First-principles data

tetragonal LiAlSn₂As₄ [I-4, tetragonal]; an independent-particle absorption spectrum (r2SCAN+rVV10, shifted to HSE06's gap); photovoltaic efficiency limit for an absorber thickness of 100 nm 20.5 %; birefringence (λ = 589 nm) 0.065; refractive index n (λ = 589 nm) 3.90; computed optical absorption edge minus bandgap 0.06 eV
monoclinic ordered GeTe₀.₅Se₀.₅ [Cm, monoclinic]; r2SCAN with independent particles and HSE06's gap; photovoltaic efficiency limit for an absorber thickness of 100 nm 24.0 %
monoclinic NaAsTe₂ [C2/c, monoclinic]; r2SCAN with independent particles and HSE06's gap; photovoltaic efficiency limit for an absorber thickness of 100 nm 20.9 %
rhombohedral GeSe [R3m, rhombohedral]; r2SCAN with independent particles and HSE06's gap; photovoltaic efficiency limit for an absorber thickness of 100 nm 17.2 %
Cu2WTe4 [I-42m]; an independent-particle absorption spectrum (r2SCAN+rVV10, shifted to HSE06's gap); photovoltaic efficiency limit for an absorber thickness of 100 nm 18.8 %; birefringence (λ = 589 nm) 0.249; refractive index n (λ = 589 nm) 4.98; computed optical absorption edge minus bandgap 0.23 eV
orthorhombic Ta₂Pt₃S₈ [Pbam, orthorhombic]; r2SCAN with independent particles and HSE06's gap; photovoltaic efficiency limit for an absorber thickness of 100 nm 22.6 %
rhombohedral SnSb₂Te₄ [R-3m, rhombohedral]; an independent-particle absorption spectrum (r2SCAN+rVV10, shifted to HSE06's gap); photovoltaic efficiency limit for an absorber thickness of 100 nm 10.7 %; birefringence (λ = 589 nm) 0.275; refractive index n (λ = 589 nm) 4.32; computed optical absorption edge minus bandgap 0.16 eV
orthorhombic Sr₃NbSb₃O [Pnma, orthorhombic]; an independent-particle absorption spectrum (r2SCAN+rVV10, shifted to HSE06's gap); photovoltaic efficiency limit for an absorber thickness of 100 nm 25.1 %; birefringence (λ = 589 nm) 0.764; refractive index n (λ = 589 nm) 3.48; computed optical absorption edge minus bandgap 0.15 eV